Simulation summary

According to r²SCAN+rVV10, bis(cyclopentadienyl)dimethylhafnium adsorbed on a full inhibitor layer of bis(dimethylamino)dimethylsilane (bound by SiMe2(NMe2)2 + H* → SiC4H12N* + C2H7N; 2.1 per nm²), less one molecule per cell, on a-SiO2 (4.1 OH/nm²) (lateral cell area: 1.45 nm²) (remark: one patch of a glass that a learned potential made; the reference layer relaxed to a lower form; the slab has a lower form) has a shortest H–O distance between the molecule and the surface (H in the molecule, O in the surface) of 2.26 Å, a z(Hf, precursor) − z(top heavy atom, undisturbed layer) of 0.4 Å and a net QTAIM (Bader) charge of the adsorbed species of 0.00 e.
At the r²SCAN+rVV10 level, H2 adsorbed on a full inhibitor layer of methanesulfonic acid (bound by MeSO3H + OH* → CH3SO3* + H2O; 3.6 per nm²) on a-Al2O3 (7.2 OH/nm²) (lateral cell area: 1.11 nm²) (remark: one patch of a glass that a learned potential made; the reference surface relaxed to a lower form; the slab has a lower form) shows a shortest H–O distance between the molecule and the surface (H in the molecule, O in the surface) of 2.76 Å and a net QTAIM (Bader) charge of the adsorbed species of 0.00 e.
According to r²SCAN+rVV10, tricarbonyl(trimethylenemethane)ruthenium adsorbed on a full inhibitor layer of 3-hexyne (bound by hexyne + H* → C6H11*; 2.7 per nm²) on amorphous MoO3 with 4.1 OH/nm² (model of the native oxide on Mo) (lateral cell area: 1.46 nm²) (remark: one patch of a glass that a learned potential made) has a shortest H–O distance between the molecule and the surface (H in the molecule, O in the surface) of 2.33 Å, a z(Ru, precursor) − z(top heavy atom, undisturbed layer) of 1.1 Å and a net QTAIM (Bader) charge of the adsorbed species of -0.01 e.
According to r²SCAN+rVV10, H2 adsorbed on amorphous Si3N4 with 4.3 NH2 and 4.3 NH per nm², carrying the product of RuO4 → RuO4* (with new covalent bonds) (lateral cell area: 1.16 nm²) (remark: one patch of a glass that a learned potential made; the precursor's own reaction is doubtful; the slab has a lower form) has a shortest H–O distance between the molecule and the surface (H in the molecule, O in the surface) of 2.57 Å and a net QTAIM (Bader) charge of the adsorbed species of 0.00 e.